Computed values

Q: What does r²SCAN+SOC give for Ge3Sb4 (Fd-3m)?
A: The mean density of states in a window of roughly ±0.4 eV centred on EF is 0.641 states/eV per atom.

Q: What does r²SCAN+SOC give for Li3CrMo2O6 (C2/m) (remark: not the ground state; doubtful)?
A: The mean density of states in a window of roughly ±0.4 eV centred on EF is 0.096 states/eV per atom, the maximum local spin moment is 2.370 μ_B and the largest magnitude of the atomic orbital moment μL is 0.022 μ_B.

Task: estimate the HISS result for Nb5W3 (R32).
Answer: mean density of states in a window of roughly ±0.4 eV centred on EF 0.692 states/eV per atom, highest Gamma-point phonon wavenumber of the calculated cell 259.1 1/cm and mixing energy relative to W and Nb in the Pm-3n structure 57.23 meV atom⁻¹

Task: estimate the r2SCAN meta-GGA result for YScC (P2/m).
Answer: mean density of states in a window of roughly ±0.4 eV centred on EF 0.691 states/eV per atom, highest Gamma-point phonon wavenumber of the calculated cell 545.6 1/cm and ΔH_mix relative to Y2C (R-3m) and Sc2C (R-3m) 21.98 meV atom⁻¹

Q: What does LDA+U give for ordered Ba0.5Sr1.5CuO2Se (I4mm)?
A: The mean density of states in a window of roughly ±0.4 eV centred on EF is 0.343 states/eV per atom.

Q: What does DFT (PBEsol) give for Ti3RuPt2Fe3Al3 (Imm2)?
A: The mean density of states in a window of roughly ±0.4 eV centred on EF is 0.473 states/eV per atom, the spin polarisation of the electronic states near the Fermi level is 21.53 %, the polycrystalline shear modulus in the Voigt-Reuss-Hill approximation is 95.41 GPa, the Young's modulus (Voigt–Reuss–Hill average) is 248.8 GPa, the highest Gamma-point phonon wavenumber of the calculated cell is 360.9 1/cm and the maximum local spin moment is 0.536 μ_B.

Q: What does DFT-LDA give for Nb2VAl3 (C2/m)?
A: The mean density of states in a window of roughly ±0.4 eV centred on EF is 0.631 states/eV per atom.

Task: estimate the HSE06 hybrid DFT result for Al2Pt (I4/mcm).
Answer: mean density of states in a window of roughly ±0.4 eV centred on EF 0.342 states/eV per atom

Task: estimate the r2SCAN meta-GGA result for Ga4AlBN2As4 (Cm).
Answer: mean density of states in a window of roughly ±0.4 eV centred on EF 0.067 states/eV per atom, highest Gamma-point phonon wavenumber of the calculated cell 621.3 1/cm and ΔH_mix relative to Ga2AlNAs2 (P3m1) and Ga2BNAs2 (P3m1) 20.18 meV atom⁻¹

Q: What does WC give for VCuAs (P4/nmm)?
A: The mean density of states in a window of roughly ±0.4 eV centred on EF is 0.590 states/eV per atom.

Task: estimate the r²SCAN+SOC result for Mg6Ga3Si2Ge (C2).
Answer: mean density of states in a window of roughly ±0.4 eV centred on EF 0.179 states/eV per atom

Q: What does r2SCAN meta-GGA give for Zr4Hf4SiGe3 (I4mm)?
A: The mean density of states in a window of roughly ±0.4 eV centred on EF is 0.646 states/eV per atom.

Q: What does optB86b-vdW give for Ti3Zn6Si2Ge (C2/m)?
A: The mean density of states in a window of roughly ±0.4 eV centred on EF is 0.363 states/eV per atom.

Task: estimate the r²SCAN+rVV10+SOC result for La3Y3InGa2Ge3 (C2).
Answer: mean density of states in a window of roughly ±0.4 eV centred on EF 0.668 states/eV per atom

Q: What does PBEsol+SOC give for PrNiB2 (Amm2)?
A: The mean density of states in a window of roughly ±0.4 eV centred on EF is 1.768 states/eV per atom, the maximum local spin moment is 1.657 μ_B and the largest magnitude of the atomic orbital moment μL is 1.137 μ_B.

Task: estimate the r2SCAN meta-GGA result for L10 PtPd (P4/mmm).
Answer: mean density of states in a window of roughly ±0.4 eV centred on EF 1.172 states/eV per atom and highest Gamma-point phonon wavenumber of the calculated cell 205.6 1/cm